DFT results

Task: estimate the PET-OMAD-S+D3(BJ) (machine-learned potential) result for C$_2$N$_4$O$_4$S$_3$ (C2/c, #15) (at 4.5 GPa).
Answer: lowest optical phonon at the zone centre (negative if imaginary) 81.38 cm⁻¹

Task: estimate the vdW-DF2 result for AlFe$_2$Ti (P4/mmm, #123) (-2.25% (100) biaxial strain, out-of-plane dimension fixed).
Answer: lowest optical phonon at the zone centre (negative if imaginary) 192.5 cm⁻¹

Task: estimate the SevenNet-l3i5+D3(BJ) (machine-learned potential) result for LiBiBaSSe$_2$ (Cmcm, #63).
Answer: lowest optical phonon at the zone centre (negative if imaginary) 35.01 cm⁻¹

Task: estimate the PET-MAD-S 1.6 (machine-learned potential) result for AlRuMg (Amm2, #38).
Answer: lowest optical phonon at the zone centre (negative if imaginary) 77.38 cm⁻¹

Task: estimate the HSE06+D3(BJ) result for C$_6$Cl$_4$O$_2$ (P2$_1$/c, #14).
Answer: lowest optical phonon at the zone centre (negative if imaginary) 17.52 cm⁻¹

Task: estimate the SevenNet-0 (machine-learned potential) result for LiAg2 (Fd-3m).
Answer: lowest optical phonon at the zone centre (negative if imaginary) -31.16 cm⁻¹

Q: What does Stillinger-Weber (force field) give for Zn$_2$Hg$_4$Se$_5$Te (P3m1, #156)?
A: The lowest optical phonon at the zone centre (negative if imaginary) is 22.37 cm⁻¹.

Q: What does MACE-MPA-0 (machine-learned potential) give for Sn2CoN2 (I4/mmm) (remark: doubtful: it relaxed to a cell whose proportions differ from the given one's by over 8%)?
A: The lowest optical phonon at the zone centre (negative if imaginary) is 50.58 cm⁻¹.

Q: What does PBEsol give for wurtzite mercury telluride?
A: The lowest optical phonon at the zone centre (negative if imaginary) is 17.61 cm⁻¹.

Task: estimate the EAM (force field) result for AgNiCo$_8$ (P3m1, #156).
Answer: lowest optical phonon at the zone centre (negative if imaginary) 38.01 cm⁻¹

Q: What does SevenNet-l3i5+D3(BJ) (machine-learned potential) give for Ba4Zr3O10 (I4/mmm)?
A: The lowest optical phonon at the zone centre (negative if imaginary) is 53.26 cm⁻¹.

Task: estimate the PBEsol result for Al$_4$Pd$_5$Y (P4/mmm, #123).
Answer: lowest optical phonon at the zone centre (negative if imaginary) 57.55 cm⁻¹

Q: What does PBEsol give for HfPdAg (I4mm)?
A: The lowest optical phonon at the zone centre (negative if imaginary) is 131.9 cm⁻¹.

Q: What does SevenNet-l3i5 (machine-learned potential) give for In$_2$S$_2$Te (Immm, #71)?
A: The lowest optical phonon at the zone centre (negative if imaginary) is -43.86 cm⁻¹.

Q: What does MACE-MPA-0 (machine-learned potential) give for InPd$_2$Hf (P4/mmm, #123) (+1.6% (001) biaxial strain, out-of-plane dimension fixed)?
A: The lowest optical phonon at the zone centre (negative if imaginary) is 59.86 cm⁻¹.

Task: estimate the MACE-MPA-0 (machine-learned potential) result for Mn$_6$HgS$_7$ (I$\bar{4}$m2, #119).
Answer: lowest optical phonon at the zone centre (negative if imaginary) 25.45 cm⁻¹

Task: estimate the EAM (force field) result for AlNi$_6$Fe$_5$ (Immm, #71).
Answer: lowest optical phonon at the zone centre (negative if imaginary) 94.85 cm⁻¹

Task: estimate the MACE-MPA-0 (machine-learned potential) result for Co$_2$Mg$_4$YSr (Amm2, #38).
Answer: lowest optical phonon at the zone centre (negative if imaginary) 77.96 cm⁻¹

Task: estimate the SevenNet-l3i5 (machine-learned potential) result for FePtPdCo (I-4m2).
Answer: lowest optical phonon at the zone centre (negative if imaginary) -105.9 cm⁻¹

Q: What does HSE12s give for Al$_2$Au$_3$La (P6/mmm, #191)?
A: The lowest optical phonon at the zone centre (negative if imaginary) is 15.91 cm⁻¹.

Task: estimate the PBEsol result for TiHfAlKO$_6$ (F$\bar{4}$3m, #216).
Answer: lowest optical phonon at the zone centre (negative if imaginary) -351.8 cm⁻¹

Q: What does rVV10 give for C12H20CoN2O12 (C2/m) (at 1 GPa)?
A: The lowest optical phonon at the zone centre (negative if imaginary) is -728.6 cm⁻¹.

Task: estimate the PBEsol result for Ba2TlPCl2 (P-6m2) (-0.75% uniaxial strain along [1-100]).
Answer: lowest optical phonon at the zone centre (negative if imaginary) 26.11 cm⁻¹

Task: estimate the r²SCAN result for Ni$_3$Co (I4/mmm, #139).
Answer: lowest optical phonon at the zone centre (negative if imaginary) 205.1 cm⁻¹

Q: What does SevenNet-0 (machine-learned potential) give for SnNiLa$_2$ (Pnma, #62) (remark: doubtful: it relaxed to a cell whose proportions differ from the given one's by over 8%)?
A: The lowest optical phonon at the zone centre (negative if imaginary) is 34.12 cm⁻¹.

Q: What does PET-OMat-S (machine-learned potential) give for SnLi$_3$Sr$_4$ (Pmm2, #25)?
A: The lowest optical phonon at the zone centre (negative if imaginary) is 35.61 cm⁻¹.

Q: What does PET-OMat-S (machine-learned potential) give for GaNiRhLi (F$\bar{4}$3m, #216)?
A: The lowest optical phonon at the zone centre (negative if imaginary) is 183.6 cm⁻¹.

Q: What does SevenNet-0 (machine-learned potential) give for InRh$_2$Mn (P4/mmm, #123) (+2% (001) biaxial strain, out-of-plane dimension fixed)?
A: The lowest optical phonon at the zone centre (negative if imaginary) is 106.8 cm⁻¹.

Task: estimate the SevenNet-0 (machine-learned potential) result for WV$_4$C$_4$N (R$\bar{3}$m, #166).
Answer: lowest optical phonon at the zone centre (negative if imaginary) -189.9 cm⁻¹

Q: What does rVV10 give for BiSb$_5$Te$_9$ (P3m1, #156)?
A: The lowest optical phonon at the zone centre (negative if imaginary) is 16.04 cm⁻¹.

Q: What does PBEsol give for OsBaF$_6$ (R$\bar{3}$, #148)?
A: The lowest optical phonon at the zone centre (negative if imaginary) is 58.33 cm⁻¹.

Q: What does PBEsol give for Ni$_3$Pt$_2$Mo$_3$Mn$_2$ (P4/mmm, #123)?
A: The lowest optical phonon at the zone centre (negative if imaginary) is 56.83 cm⁻¹.